{"formula": "three-coordinate oxygen vacancy neighboring niobium and silicon in the polar HfO2 polymorph at a relative chemical potential Δμ(O) of −4 eV", "xc": "VASP (PBEsol, Makov-Payne)", "thermal trap depth (1st electron) [eV]": 2.14, "vertical excitation energy of the first trapped electron to the conduction band edge [eV]": 3.05, "binding energy (BE) [eV]": 0.640}
{"formula": "ZrO2 with an O3c vacancy next to two Ti atoms (Δμ(O) = −4 eV)", "xc": "VASP (PBEsol, Makov-Payne)", "thermal trap depth (1st electron) [eV]": 1.09, "ionic relaxation energy for the first excess electron [eV]": 0.639, "vertical excitation energy of the first trapped electron to the conduction band edge [eV]": 1.73, "effective U [eV]": 0.479, "binding energy (BE) [eV]": 0.918}